Calculated properties

LAK on r²SCAN geometries predicts that a Ga atom (bonded to 4 O; 3.45 Å from the defect) at interstitial H (charge +1; as a hydroxyl; nearest metals Zn at 2.4 Å, Zn at 2.5 Å, In at 2.7 Å, Ga at 2.7 Å and Zn at 2.8 Å) in InGaZnO4 (amorphous, quench rate = 3 K/ps) (remark: such values missed their lab check; a learned potential made the glass; includes a lasting rearrangement of the glass; the sign means little, as η is near 1) has a NQCC C_Q for Ga-71 of 22.9 MHz.